amorphous InGaZnO4 with a surface OH density of 6.9 nm⁻², band of the rock of CH3 bonded to C (mixed with the rock of CH2 bonded to C and O; the 3rd highest in wavenumber of 3 such; 4 modes per cell) at the reacting site after the step O-H* + Si(OEt)4 → O-Si(OEt)3* + EtOH, lateral cell size 1.2 nm² by r²SCAN+rVV10 (remark: not checked against measurements; one small patch, and a learned potential made the glass; the product may have lower forms) -> IR intensity per cell with the field normal to the surface 3.5 km/mol
amorphous Ga-Zn oxide (Ga:Zn = 1:5), O atom (bonded to 2 Ga and 2 Zn; to 1 Ga and 2 Zn without the defect; 3.11 Å from the defect) at an O vacancy with one H 2.8 Å away (charge -1; as H on metal; the missing O was bonded to 1 Ga and 2 Zn; the metals nearest to the vacant site are Zn at 1.5 Å, Ga at 1.6 Å, Zn at 1.9 Å, Zn at 3.2 Å and Zn at 3.5 Å) by r2SCAN (remark: such values missed their lab check; a learned potential made the glass; metals trap two of the electrons, and in HSE06 such forms are almost never as stable as charge +1) -> ¹⁷O quadrupole coupling constant (C_Q) 2.18 MHz, EFG asymmetry parameter η 0.76
copper [Fm-3m, no. 225], Ge-O pair (Ge on Cu's site and interstitial O), 3.23 Å pair in a 108-site cell, 3 host atoms common to both first shells, O–Cu coordination number 6 by PBEsol on rescaled r²SCAN geometries (remark: not checked against measurements; may not be converged with the k-mesh) -> E_bind (> 0 attractive, < 0 repulsive) -0.011 eV
reaction Ni(Me-amd)2* → Ni(CH3NC(CH3)NCH2)(Me-amd)* + H* on Al/Ni-terminated NiAl(110) precovered with 11.0 H per nm², 1.64 nm² cell, Me-amd: N,N'-dimethylacetamidinate by rev-vdW-DF2 (remark: this method missed its lab check on clean surfaces' barriers; the clean surface was searched harder than the layer) -> ΔE_TS relative to the clean surface (gas-phase reference for both) 0.80 eV
argutite (germanium oxide), point defect Ga_Ge, charge 0, spin 1/2, about Cs symmetry, nucleus: O with 2 Ge at 1.97 to 2.00 Å and 1 Ga at 2.06 Å, with the most spin by r²SCAN on HSE06 geometries (remark: in a test radical the isotropic part was over 25% off the all-electron value) -> isotropic part of the ¹⁷O hyperfine tensor -54.4 MHz, ¹⁷O dipolar hyperfine coupling T (A∥ = a_iso + 2T) -70.7 MHz
cubic zinc-blende GaN with 8.33% of the cations substituted by Be and 8.33% by Ge, fully relaxed Ga40Be4Ge4N48 supercell, one special quasi-random structure by LDA (remark: not checked against measurements) -> lattice parameter a 4.411 Å
amorphous InGaZnO_x (In/Ga/Zn molar ratio 1/2/1), O atom (neighbours Ga at 1.82 Å (which has 4 O), Ga at 1.94 Å (5 O), In at 2.05 Å (5 O)), quenched, defect-free, sample ID 7 by r2SCAN (remark: not checked against measurements; a learned potential made the glass) -> initial-state O 1s binding energy relative to the average for oxygen in the defect-free film -0.22 eV
*CH3CH2I → *CH3CHI + *H on CH3*-precovered Ru(0001), 5.9 CH3* nm⁻², simulation cell of 1.02 nm² in the surface plane by r²SCAN+rVV10//rev-vdW-DF2 (remark: the same calculation in rev-vdW-DF2 missed its lab check on clean surfaces' barriers; the barrier may be too high, as the path starts above the reactants' lowest state; the clean surface's value is doubtful) -> ΔE_TS relative to the clean surface (gas-phase reference for both) 1.47 eV
bare Mo(110) substrate, ordered monolayer of the alcohol C8H18O (R-OH → RO* + ½ H2, R = octyl), 2-molecule cell, 4.09 molecules/nm² by rev-vdW-DF2 (remark: this kind of calculation missed its lab check) -> z_max(molecules) − z_max(uncoated surface), excluding H atoms 9.2 Å
gas-phase dissociative ionization e⁻ + TaCl4(hfac) → TaCl4⁺ + hfac + 2 e⁻, hfac: hexafluoroacetylacetonato by ωB97M-V//ωB97X-D3(BJ) (remark: not checked against measurements) -> thermochemical threshold E_th(0 K) 11.38 eV
bare Si0.5Ge0.5(100), with buckled dimers (p(2×2)), surface Si atom (bonded to Si and 2 Ge, and to N of the adsorbate; 0.4 Å below the adsorbate-free surface's top heavy atom) beside intact adsorbed SiMe3(NMe2), coverage 0.82 per nm² by PBEsol ΔSCF on r²SCAN+rVV10 geometries (remark: its lab check passed, but had no case like this; one random arrangement of the alloy) -> Si 2p3/2 BE (vs. E_vac of the adsorbate-free surface, one-point calibration to experiment) 104.94 eV, ΔE_B(Si 2p3/2) relative to the substrate line 0.64 eV
baddeleyite (zirconium oxide), point defect N_O, 3-fold Zr-coordinated O site, mean distance 2.09 Å, total magnetic moment 1 μB for q = +2 and 0 μB for q = +1, metastable configuration for q = +1 by HSE06 (remark: it has rearranged away from the named sites; one charge is never the lowest (negative U)) -> ΔQ in the one-dimensional configuration coordinate diagram (+2/+1) 4.18 amu^½ Å, largest atomic displacement between the +2 and +1 charge states 0.50 Å
the reactant complex of the gas-phase protolysis Ta(N(CH3)2)5 + HCOOH → Ta(N(CH3)2)4(HCOO) + HN(CH3)2, singlet by PBE0-D3(BJ)//ωB97X-D3(BJ) (remark: not checked against measurements) -> enthalpy at 298 K with respect to the infinitely separated reactants -38.6 kJ/mol
aluminum nitride, Mg_Al-Zn_Al, charge 0, spin 1, about Cs symmetry, nucleus: N with 3 Al at 1.92 to 1.93 Å and 1 Zn at 2.13 Å, 3.36 Å from the atom with the most spin by HSE06 -> ¹⁴N isotropic hyperfine coupling constant 7.57 MHz, ¹⁴N dipolar HFCC A_dip (A∥ = A_iso + 2A_dip) 13.8 MHz, ¹⁴N nuclear quadrupole coupling constant 5.36 MHz, EFG asymmetry parameter η 0.04, site spin magnetisation (Voronoi-cell integration) 0.589 electrons, N_s↑ − N_s↓ in the atom's PAW sphere 0.013 electrons
a single Al adatom at a B step (with a triangular microfacet) of Rh(111) by RPBE (remark: the same calculation in r2SCAN+rVV10 missed its lab check on metal adatoms) -> E_ads(step foot) relative to the gas-phase atom (negative = exothermic) -4.753 eV
Si vacancy with N in place of C beside it near the interface of SiO2 on the polar faces of 4H-SiC, distance from interface 1 3.2 Å, within 4H-SiC, (0001) Si-face in contact with SiO2 by HSE06 (remark: one site in one model; this method missed its lab check) -> C-13 isotropic hyperfine constant (A_iso) on the maximum-spin atom, charge state -1 55.7 MHz
ordered Mg0.5Zn0.5O [Pmc21, no. 26], point defect Re_Mg, ordered alloy, chemical potentials referenced to the elemental phases by rev-vdW-DF2 with HSE06 band edges (remark: an unsure finite-size correction; not checked against measurements) -> defect formation enthalpy with the Fermi energy at midgap 5.23 eV, energetically most favorable charge state, Fermi level halfway between VBM and CBM 3 e
gallium(III) nitride, point defect Re_Ga, charge +2, spin 1, about C3v symmetry, nucleus: N with 4 Ga at 1.93 to 1.96 Å, 4.95 Å from the atom with the most spin, mean of 3 alike by r²SCAN on HSE06 geometries (remark: in a test radical the isotropic part was over 25% off the all-electron value) -> ¹⁴N isotropic hyperfine coupling constant 0.82 MHz, ¹⁴N dipolar HFCC A_dip (A∥ = A_iso + 2A_dip) 0.17 MHz
a single Ni adatom on Pt(111) under 3% of biaxial tension by r²SCAN+rVV10 (remark: this method missed its lab check on metal adatoms; the slab's magnetism may be an artefact) -> energy of adsorption from the free atom (negative for stable adsorption) -4.237 eV
ferroelectric Pca2_1 Hf0.5Zr0.5O2(001) film sandwiched between Ti-terminated TiN(111) electrodes under short-circuit conditions, 8 cation planes thick, ordered alloy, rock-salt TiN strained to fit the film, abrupt single-domain model, polarization counted from cubic fluorite, with Pt in place of the metal of the electrode's first plane at its top interface, at the bottom electrode by PBEsol on r²SCAN+rVV10 geometries (remark: the same calculation in r2SCAN+rVV10 missed its lab check; an electrode reconstructed; includes any change in the interface's bonding) -> electron barrier change ΔΦ_n upon polarization switching (away from the electrode minus toward it) 0.50 eV
gaseous PtHMe(cod), name: (1,5-cyclooctadiene)hydrido(methyl)platinum by G0W0@ωB97X-D3(BJ)//ωB97X-D3(BJ) (remark: not checked against measurements) -> ionisation energy of occupied level 19, counted from the highest, degenerate levels grouped 20.7 eV, ionisation energy of occupied level 20, counted from the highest, degenerate levels grouped 21.9 eV, ionisation energy of occupied level 21, counted from the highest, degenerate levels grouped 22.7 eV, ionisation energy of occupied level 22, counted from the highest, degenerate levels grouped 24.8 eV, ionisation energy of occupied level 23, counted from the highest, degenerate levels grouped 26.4 eV
α-quartz SiO2(10-10) with 7.6 vicinal silanols per nm², after adsorbing 3.1 HCl per nm², removal of one surface atom as H2O(g), lateral cell area of 1.31 nm² by RPBE//r²SCAN+rVV10 (remark: not checked against measurements; an upper bound) -> lowest removal energy found among the sites, with any ligands supplied by the surface 0.61 eV
baddeleyite-type hafnium dioxide, Ti_Hf-Va_O, O site type: 3 × Hf at mean 2.08 Å, spin polarization 0 μB at q = +2 and 1 μB at q = +1 by DD-r²SCAN (remark: such values missed their lab check) -> classical (Franck-Condon) emission energy for radiative electron capture at charge +2 2.09 eV, vertical optical ionization energy, electron to the conduction band, initial charge state +1 4.26 eV
amorphous ternary oxide containing indium and zinc in a mole ratio of 1 to 2, O atom (bonded to 2 In and 2 Zn; 3.94 Å from the defect) at interstitial H (charge -1; as H on metal; nearest metals Zn at 1.7 Å, In at 2.0 Å, Zn at 2.7 Å, In at 2.8 Å and Zn at 2.9 Å) by HSE06 on r²SCAN geometries (remark: such values missed their lab check; a learned potential made the glass; usually not the lowest form at this charge; includes a lasting rearrangement of the glass) -> ¹⁷O quadrupole coupling constant (C_Q) -2.42 MHz
Si at the Σ3 (110) twist grain boundary in bcc W, substituting for W 3.5 Å from the boundary plane, one solute atom per 0.85 nm² by r2SCAN (remark: this method missed its lab check) -> E_seg vs. substitutional solute in bulk W (E_seg < 0: segregation favored) 0.07 eV
interstitial Au in amorphous Al2O3, lowest-energy site per supercell, averaged over supercells by HSE06 on r²SCAN geometries (remark: not checked against measurements; a learned potential made the glass) -> trap level E_t − E_v (3+/2+) 0.97 eV, trap level E_t − E_v (2+/+) 0.97 eV, trap level E_t − E_v (+/-) 3.19 eV
anatase TiO2 with 1 La for Ti and 1 V for Ti in 16 formula units, lowest arrangement found, stress-free, space group P1, the ideal anatase cell's axes a ≤ b by LDA (remark: not checked against measurements; the cell is polar, so this may be a frozen ferroelectric's response; includes local shifts around the defects) -> ionic polarisation (point-charge model, formal valences) 8.5 μC cm⁻²
reaction Ir(MeCp)(cod)* → Ir(MeCp)* + cod* on Ir(111) precovered with 5.0 O per nm², 1.61 nm² cell, cod: 1,5-cyclooctadiene by rev-vdW-DF2 (remark: the barrier may be too high, as the path starts above the reactants' lowest state; DFT didn't follow the whole path) -> Ir-C bond length in the transition state (breaking bond) 2.33 Å, magnitude of the imaginary vibrational wavenumber at the saddle point, slab kept rigid 158 cm⁻¹, Q_ads^TS (Bader, net) 0.61 e, E_ZPE(TS) − E_ZPE(IS) -0.17 eV
Si(100)-(2×1):H,OH in which every dimer carries one OH and one H and every OH sits on the same side of the row, etch step (*Si)2(*SiH)Si(OH) + HBr(g) → (*Si)2(*SiH)SiBr + H2O(g) (HBr replacing OH), lateral cell area of 1.18 nm² by ωB97M-V//r²SCAN+rVV10 (remark: not checked against measurements; a proton is already shared or passed in the adsorbed state; the surface is metastable, as it has a lower form) -> binding energy of the reactant on the surface before reaction (negative if bound) -0.44 eV
γ-InSe (R3m) with 6.25 % of the Se atoms substituted by N, i.e. 1.1×10²¹ N per cm³, bulk layered host, neutral dopant superlattice, site next to 3 In on the +z side of its layer, pristine r2SCAN+rVV10 lattice constants, dopant site symmetry 3m, without spin-orbit coupling by r²SCAN on r²SCAN+rVV10 geometries (remark: not checked against measurements; another form is close in energy, and other methods may prefer it; its carriers are neither clearly free nor bound) -> doping-induced conduction band edge shift (aligned at the host cores) -0.191 eV, CBM spectral weight 84 %, CBM weight on N 3.6 %, CB edge exchange splitting (minority spin minus majority spin) 0.059 eV
amorphous InGaZnO_x (In/Ga/Zn molar ratio 2/1/3), O atom (bonded to 2 In and 2 Zn; 2.47 Å from the defect) at interstitial H (charge -1; as H on metal; nearest metals Ga at 1.6 Å, Zn at 1.9 Å, Zn at 3.1 Å, In at 3.2 Å and In at 3.3 Å) by LAK on r²SCAN geometries (remark: such values missed their lab check; a learned potential made the glass; usually not the lowest form at this charge; includes a lasting rearrangement of the glass) -> ¹⁷O quadrupole coupling constant (C_Q) 2.17 MHz
hexagonal lanthanum(III) oxide [P-3m1, no. 164], Al_La-F_O, charge 0, spin 1/2, on the O site with 6 La at a mean 2.73 Å, about C1 symmetry, nucleus: Al with 4 O at 1.79 to 1.81 Å, part of the defect, 3.95 Å from the atom with the most spin by DD-PBE0 on HSE06 geometries (remark: the cell is far too small for this state) -> ²⁷Al nuclear quadrupole coupling constant (NQCC) 8.14 MHz, site spin magnetisation (Voronoi-cell integration) 0.004 electrons